Computed values

With LDA, we obtain for monoclinic ordered BiPTe$_{2}$I$_{0.5}$Br$_{1.5}$ (Cm) (remark: doubtful: it includes the strain energy of another functional's geometry) an energy of mixing from BiPTe2I2 and BiPTe2Br2 in the Pm structure of 3.334 meV/atom.